Computed values

Task: estimate the PBE+D3 result for neutral zinc on the sulfur site (Zn_S) in ordered Cd0.5Zn0.5S [P-4m2, #115] (32-atom supercell).
Answer: calculated widest band gap in the vicinity of the Fermi level 1.038 eV and calculated highest occupied to lowest unoccupied eigenvalue gap 0.558 eV

Task: estimate the DFT-PBEsol result for the (010) surface of WMo [Cmme] (8.9 Å film).
Answer: average nearest-neighbor distance 2.658 Å, vertical distance between the film's topmost and bottommost nuclei 6.547 Å and smallest interatomic separation 2.647 Å